DFT (LDA) predicts that C14 Nb2Ni3Si has an electronic density of states near the Fermi level (within about 0.4 eV) of 1.281 states/eV per atom.
r2SCAN+SOC gives Tl substituting for In in La3In4Ge (space group I4/mcm) (1 in 16) (remark: doubtful: the cells may differ in a second way, such as a distortion that only some of them made, so their differences needn't come from the stated change) an electronic density of states near the Fermi level (within about 0.4 eV) of 0.603 states/eV per atom.
BEEF-vdW gives a Pb dopant on a Si site (PbSi) (9-fold site) in BaRh6Si4 (space group P-6m2) (1/12 substitution) an electronic density of states near the Fermi level (within about 0.4 eV) of 0.400 states/eV per atom.
HISS gives a neutral H interstitial in Sc2Pd8Te (space group P4/mmm) (33-atom cell) an electronic density of states near the Fermi level (within about 0.4 eV) of 0.190 states/eV per atom.
DFT-r2SCAN gives an Ag dopant on a Ni site (AgNi) (next to 3 Ge, 3 Ni, 1 Pt and 3 Si) in Pt3Ni5Ge3Si5 (space group Cm) (1/10 substitution) an electronic density of states near the Fermi level (within about 0.4 eV) of 0.312 states/eV per atom.
TM predicts that a Pb dopant on an Al site (PbAl) in Zr2ZnAl (space group I4/mmm) (1/8 substitution) has an electronic density of states near the Fermi level (within about 0.4 eV) of 0.740 states/eV per atom.
DFT-HSE06 predicts that a Ga dopant on a Ge site (GaGe) in SrRuFeGe2 (space group I-4m2) (25% Ga-doped) has an electronic density of states near the Fermi level (within about 0.4 eV) of 0.289 states/eV per atom, a spin polarization ratio near the Fermi energy of 8.51 %, a total spin magnetic moment of the cell of 5.171 μB and a largest atomic spin magnetic moment of 3.054 μB.
DFT-HSE06 predicts that CaZn2Ga3 (space group P6/mmm) has an electronic density of states near the Fermi level (within about 0.4 eV) of 0.293 states/eV per atom.
v2-sregTM predicts that La2IrPd (space group Fm-3m) has an electronic density of states near the Fermi level (within about 0.4 eV) of 0.615 states/eV per atom.
DFT-r2SCAN predicts that a neutral Sr vacancy (VSr) in Sr2Cu4GeP3 (space group P-4m2) (supercell size: 40 atoms) has an electronic density of states near the Fermi level (within about 0.4 eV) of 0.335 states/eV per atom.
DFT (LDA) predicts that a Rh dopant on a Co site (Rh_Co) in VCo3 (space group Pm-3m) (1/24 substitution) has an electronic density of states near the Fermi level (within about 0.4 eV) of 1.051 states/eV per atom.
r2SCAN+SOC predicts that a neutral In-on-Pt antisite (site 3 of 4) in Pt9ZnIn2 (space group P4/mmm) (24-atom cell) has an electronic density of states near the Fermi level (within about 0.4 eV) of 0.558 states/eV per atom.
DFT-r2SCAN gives a neutral Pt-on-In antisite defect (PtIn) in Pt6AgIn (space group P4/mmm) (supercell size: 32 atoms) an electronic density of states near the Fermi level (within about 0.4 eV) of 0.848 states/eV per atom.
DFT-HSE06 gives a Mg dopant on an Ag site (MgAg) in AuAg2Sn (space group P4/mmm) (1/16 substitution) an electronic density of states near the Fermi level (within about 0.4 eV) of 0.248 states/eV per atom.
r2SCAN+rVV10 predicts that Zr6FeAs2 (space group P-62m) has an electronic density of states near the Fermi level (within about 0.4 eV) of 0.863 states/eV per atom.
DFT-PBEsol gives a Mn dopant on a Sc site (MnSc) in AlB2-type ScB2 (1/8 substitution) an electronic density of states near the Fermi level (within about 0.4 eV) of 0.254 states/eV per atom, a spin polarization ratio near the Fermi energy of -3.14 % and a largest atomic spin magnetic moment of 0.786 μB.
OFR2 gives a neutral Se-on-Te antisite defect (SeTe) (site 1 of 2) in La8Bi3Te4Se (space group R-3m) (supercell size: 32 atoms) an electronic density of states near the Fermi level (within about 0.4 eV) of 0.600 states/eV per atom.
DFT-r2SCAN gives LaWB4 (space group Cmmm) an electronic density of states near the Fermi level (within about 0.4 eV) of 0.093 states/eV per atom.
DFT-r2SCAN predicts that a Cl dopant on an O site (ClO) in delafossite PtCoO2 (1/14 substitution) has an electronic density of states near the Fermi level (within about 0.4 eV) of 0.392 states/eV per atom.
DFT-HSE06 predicts that the neutral N interstitial (N_i) in TiNbMo2Al12 (space group I4/mmm) (supercell size: 32 atoms) has an electronic density of states near the Fermi level (within about 0.4 eV) of 0.182 states/eV per atom.
DFT-PBEsol predicts that a neutral V vacancy in YV2Al4 (space group I4/mmm) (28-atom cell) (remark: doubtful) has an electronic density of states near the Fermi level (within about 0.4 eV) of 0.732 states/eV per atom, a spin polarization ratio near the Fermi energy of -4.25 %, a total spin magnetic moment of the cell of 3.195 μB and a largest atomic spin magnetic moment of 1.135 μB.
DFT-r2SCAN predicts that a Ni dopant on an Al site (NiAl) in BaSrPdAl (space group R3m) (1/7 substitution) has an electronic density of states near the Fermi level (within about 0.4 eV) of 0.843 states/eV per atom.
DFT-PBEsol predicts that MnCr3Pt12 (space group Im-3m) has an electronic density of states near the Fermi level (within about 0.4 eV) of 1.067 states/eV per atom, a spin polarization ratio near the Fermi energy of 56.48 %, a largest atomic spin magnetic moment of 3.686 μB, a MAE per atom (> 0 for easy axis) of 0.000 meV atom⁻¹, a magnetocrystalline anisotropy energy density (positive for an easy axis) of 0.000 MJ/m³ and an orbital magnetic moment of the most magnetic element of 0.064 μB.
r2SCAN+rVV10 gives a neutral Ni-on-Si antisite (9-fold site) in HfNi6Si4 (space group P-6m2) (33-atom cell) (remark: doubtful: the average over energy may be far from the value at the Fermi level itself, and can even change the other way) an electronic density of states near the Fermi level (within about 0.4 eV) of 0.531 states/eV per atom.